NiSn (P63/mmc), +0.75% uniaxial strain along [0001]; WC (remark: without LO-TO splitting); ω_max(Γ) 259 1/cm